Computed values

formula & symmetry & system & functional & remark & result \\
\hline
polar o-HfO$_{2}$ with 12.5% of the cations replaced by La and 3.12% of the O sites left vacant as compensation & - & (001) film at 0% biaxial strain, one quasi-random Hf28La4O62 cell, single domain, axis 1 the long one and 3 along the polarization as counted from fluorite & LDA & not checked against measurements & second-order elastic constant C11 338 GPa; second-order elastic constant C22 367 GPa; second-order elastic constant C33 387 GPa; second-order elastic constant C23 140 GPa; second-order elastic constant C13 131 GPa; second-order elastic constant C12 144 GPa \\
cleavage of the Sn–O bond by aqueous HF$_{2}$⁻ in the Sn(OH)$_{3}$-OSn(OH)$_{3}$ cluster model of SnO$_{2}$ & - & no further explicit waters, etchant at 1 mol/L, an alternative to the lowest path found, a path on which the metal first binds the new group & ωB97M-V/SMD//B3LYP-D4 & this method missed its lab check; the metal has fewer neighbors than in many solids, so may react far more easily than its film; the metal may hold too few waters; with so few waters the separated reactants lie too high, so the etchant seems too reactive; ωB97M-V's barriers on metals are below measured ones; forms with a further bridge, which can be much lower, were left out & ΔG‡(25 °C, largest rise from reactants or any earlier minimum) 111.9 kJ/mol \\
Si(100)(2×1)-Cl, one Cl atop each dimer atom & - & etch step (*Si)2(*SiCl)GeCl + Cl2(g) → (*Si)2GeCl2 + *SiCl2 (Cl2 breaking the Ge-Si dimer bond; Ge in place of the reacting Si atom), 1.18 nm² cell & rev-vdW-DF2//r2SCAN+rVV10 & not checked against measurements & adsorption energy of the unreacted molecule (negative = exothermic) -0.16 eV; E(product) − E(separated reactants) -1.20 eV; reaction energy ΔE = E(product) − E(separated reactants), most favorable site found -1.33 eV \\
polar orthorhombic (Pca21) HfO2 with Cd on 6.25% of the cation sites and compensating vacancies on 3.12% of the O sites & - & stress-free, one quasi-random Hf30Cd2O62 cell, uniform polarization reversal with oxygen crossing the cation planes, through Pbcm & r2SCAN+rVV10 & not checked against measurements & ferroelectric switching barrier 155.7 meV per formula unit; energy of the switched state referenced to the as-built state, dopants staying on the same sites 0.1 meV per formula unit; half of the polarisation reversal 2P_s along the c-axis 63.6 μC cm⁻² \\
amorphous multicomponent oxide with In, Ga and Zn cations in a mole ratio of 2:1:1 & - & O atom (bonded to 2 In and 2 Zn; 3.89 Å from the defect) at an O vacancy (charge +2; the missing O was bonded to 2 In and 1 Ga; nearest metals In at 2.2 Å, Ga at 2.7 Å, Zn at 2.7 Å, In at 2.7 Å and Zn at 3.0 Å) & LAK on r2SCAN geometries & such values missed their lab check; a learned potential made the glass; the sign means little, as η is near 1 & C_Q (e²qQ/h) of ¹⁷O -3.38 MHz \\
amorphous Si$_{3}$N$_{4}$, surface groups: 4.3 NH$_{2}$/nm² + 4.3 NH/nm² & - & (tert-butylimido)tris(dimethylamido)tantalum adsorbed, 1.16 nm² cell & r2SCAN+rVV10 & not checked against measurements; crowded by its periodic images; one patch of a glass that a learned potential made; the slab has a lower form & energy change on adsorption of the intact molecule (negative if bound) -1.15 eV \\
O_i in a stack of amorphous SiO$_{2}$ between W(110) electrodes at 1.8 excess O per square nanometre & - & 2.0 Å from the electrode's outer plane at interface 2, 8.8×10¹³ per cm² & LAK & one site in one model & defect-induced gain in Bader electrons of the electrode -0.26; QTAIM atomic charge of O -1.49 e \\
cubic W$_{3}$Ni$_{2}$N & P4$_{1}$32, No. 213 & r2SCAN structure & LAK & - & areal ballistic conductance for transport normal to the (001) plane 0.192 ×10¹⁵ S/m²; areal ballistic conductance for transport normal to the (110) plane 0.184 ×10¹⁵ S/m²; areal ballistic conductance for transport normal to the (111) plane 0.186 ×10¹⁵ S/m² \\
cubic AlP & - & H interstitial defect ($\mathrm{H_{i}}$), with the pure elements as reservoirs & rev-vdW-DF2 with HSE06 band edges & not checked against measurements & formation energy ΔE$_{f}$ with the Fermi level at the center of the bandgap 1.29 eV; defect charge state q (E$_{F}$ at midgap) 1 e \\
Sc-substituted wurtzite AlN (16.7% cation-site substitution) & - & (0001) film at +1% biaxial strain, one quasi-random Al40Sc8N48 cell, uniform polarization reversal through the layered hexagonal structure & LDA & - & half of the polarisation reversal 2P_s along the c-axis 117.6 μC cm⁻² \\
the gas-phase dissociative electron attachment e⁻ + GaClI → GaI⁻ + Cl & - & - & CCSD(T)//ωB97X-D3(BJ) & not checked against measurements & thermodynamic threshold energy at 0 K 1.63 eV \\
reaction Mo(cyclo[C(CH2CH2)CHCHCHCH])(EtCp)* → Mo(EtCp)* + cyclo[C(CH2CH2)CHCHCHCH]* on Mo(110) & - & - & harmonic transition-state theory on optB88-vdW//rev-vdW-DF2 & the same calculation in rev-vdW-DF2 missed its lab check on barriers & log10(k$_{1}$/s⁻¹), forward step, T = 200 °C 8.6; log10(k$_{1}$/s⁻¹), forward step, T = 300 °C 9.5; log10(k$_{1}$/s⁻¹), forward step, T = 400 °C 10.1; lg(k$_{rev}$/s⁻¹) at 300 °C, site-normalised, unit coverages 8.4 \\